{"compound": "La₃Cu₄Al₄", "space_group": "I4̄3m", "method": "GGA-PBEsol", "heat of formation [eV atom⁻¹]": -0.31}
{"compound": "Ca₃Y", "space_group": "Cmmm", "method": "optPBE-vdW", "heat of formation [eV atom⁻¹]": 0.08}
{"compound": "Ti₃ZrNb₂GeSi₂", "space_group": "Amm2", "method": "r2SCAN meta-GGA", "heat of formation [eV atom⁻¹]": -0.75}
{"compound": "ZrPt₅Ag₂", "space_group": "I4/mmm", "method": "DFT-LDA", "heat of formation [eV atom⁻¹]": -0.54}
{"compound": "CuSnSb", "space_group": "F4̄3m", "method": "PET-OMAD-S (machine-learned potential)", "heat of formation [eV atom⁻¹]": 0.04}
{"compound": "TiMoPtSi3", "space_group": "Amm2", "method": "optB88-vdW", "remark": "doubtful: it includes the strain energy of another functional's geometry", "heat of formation [eV atom⁻¹]": -0.30}
{"compound": "MgCuP", "space_group": "P4/nmm", "method": "DFT-LDA", "heat of formation [eV atom⁻¹]": -0.46}
{"compound": "La₄Y₂Ge₃Se₃", "space_group": "Cm", "method": "GGA-PBEsol", "heat of formation [eV atom⁻¹]": -1.43}
{"compound": "Pb₃Zn₅S₆Te₂", "space_group": "P3m1", "method": "GGA-PBEsol", "heat of formation [eV atom⁻¹]": -0.46}
{"compound": "BaMgAg₂Ta₂O₈", "space_group": "P3̄", "method": "GGA-PBEsol", "heat of formation [eV atom⁻¹]": -2.29}
{"compound": "TiVWCo₉", "space_group": "R3m", "method": "PET-OMat-S (machine-learned potential)", "heat of formation [eV atom⁻¹]": -0.18}
{"compound": "Au₂SiSe₃", "space_group": "Cmc2₁", "method": "WC", "remark": "doubtful: it includes the strain energy of another functional's geometry", "heat of formation [eV atom⁻¹]": 0.00}
{"compound": "RhCu3Al3", "space_group": "R3m", "method": "AM05", "remark": "doubtful: it includes the strain energy of another functional's geometry", "heat of formation [eV atom⁻¹]": -0.24}
{"compound": "Sn₃S₄Te₂", "space_group": "P3̄m1", "method": "r2SCAN+rVV10", "heat of formation [eV atom⁻¹]": -0.35}
{"compound": "Na₂UO₄", "space_group": "Cmmm", "method": "r2SCAN meta-GGA", "heat of formation [eV atom⁻¹]": -2.76, "measured": "Na2UO4 (α, Pbam): formation enthalpy = -1892.4 kJ/mol (298.15 K, solution calorimetry)"}
{"compound": "HfSn₃SSe₇", "space_group": "P3m1", "method": "r2SCAN+D3(BJ)", "heat of formation [eV atom⁻¹]": -0.73}
{"compound": "MoPd₅Te", "space_group": "P4/mmm", "method": "GGA-PBEsol", "heat of formation [eV atom⁻¹]": -0.09}
{"compound": "Ba4BiTe2Br", "space_group": "I4/mmm", "method": "WC", "heat of formation [eV atom⁻¹]": -1.65}
{"compound": "Mg₂CdZn₂Se₅", "space_group": "I4̄m2", "method": "optB88-vdW", "remark": "doubtful: it includes the strain energy of another functional's geometry", "heat of formation [eV atom⁻¹]": -0.95}
{"compound": "Pd₃TeSSe₄", "space_group": "P3m1", "method": "r2SCAN meta-GGA", "remark": "doubtful: it includes the strain energy of another functional's geometry", "heat of formation [eV atom⁻¹]": -0.29}
{"compound": "Ti3MoSe6", "space_group": "R-3", "method": "SevenNet-l3i5 (machine-learned potential)", "heat of formation [eV atom⁻¹]": -1.01}
{"compound": "Ta₃Ru₄Zn", "space_group": "R3̄m", "method": "PET-OMat-S (machine-learned potential)", "heat of formation [eV atom⁻¹]": -0.40}
{"compound": "Mo₂VS₄Se₂", "space_group": "P3m1", "method": "HSE06+D3(BJ)", "remark": "doubtful: it includes the strain energy of another functional's geometry", "heat of formation [eV atom⁻¹]": -0.95}
{"compound": "Bi₂Sb₂Se₃Te₃", "space_group": "Pm", "method": "r2SCAN meta-GGA", "heat of formation [eV atom⁻¹]": 0.02}